First-principles data

compound & space group & system & method & remark & result & measured \\
\hline
Al2GaCuCa & I4mm, No. 107 & - & GGA-PBEsol & - & bulk modulus 76 GPa & - \\
HfAg2Cl2Br4 & C2/m, No. 12 & - & r²SCAN & - & volume 28.9 Å³ per atom & - \\
B3N2As & P3m1 & at 6 GPa & GGA-PBEsol & - & resistivity at 300 K 15.8 μΩ cm & - \\
B4 MgSe & - & -0.75% uniaxial strain along [11-20] & HSE & - & calculated smallest direct gap 3.694 eV & unstrained MgSe (zinc blende, F-43m): band gap = 4.05 eV (300 K) \\
Pb2CdSnSe4 & R3m & - & AM05 & - & volume 27.0 Å³ per atom & - \\
fluorite-type Al2Cu & - & - & r²SCAN & - & lattice constant a 5.735 Å; density 4.138 g/cm³; mean distance to the nearest neighbour 2.483 Å; mean distance from Cu to its 8 nearest neighbours 2.483 Å & Al2Cu (θ, I4/mcm): density = 4.36 g/cm³ \\
Sc4NSe3 & Cmmm & - & GGA-PBEsol & without LO-TO splitting & top optical phonon 417 cm⁻¹ & - \\
Al3GaSe8 & P1 & - & PET-OMat-S+D3(BJ) (machine-learned potential) & - & shear modulus (Hill average) 13.29 GPa; Young's modulus (Hill average) 33.34 GPa; highest zone-centre vibration of the computed cell 433.6 cm⁻¹; energy of mixing from GaSe2 and AlSe2 in the P-1 structure 0.459 meV/atom; Poisson's ratio (Hill average) 0.255 & - \\